| Compound | Space group | System | Method | Result |
|---|---|---|---|---|
| Co3B | Pnma | (100) surface, 10.2 Å film | r2SCAN meta-GGA | mean NN distance 2.006 Å; slab thickness between the outermost nuclei 9.521 Å; smallest interatomic separation 1.907 Å |
| orthorhombic Ag₃Cu₇ | Pmmm | - | HSE06 hybrid DFT | mean density of states in a window of roughly ±0.2 eV centred on EF 0.252 states/eV per atom |